Computed values

Within PBEsol, monolayer NbOBr2 in the NbOI2 structure (ε = +2% along the halide-bridged direction, metal-oxygen chain axis held fixed, relaxed from a polar initial structure) (remark: not checked against measurements) is found to have an in-plane 2D stress along the metal–oxygen chain direction (positive = tensile) of 0.11 N/m and a 2D stress component along the axis of the halogen bridges, tensile positive of 1.28 N/m.